DFT results

[optB88-vdW] ZnPt4La (P-6m2): average DOS within approximately ±0.2 eV of the Fermi level = 0.657 states/eV per atom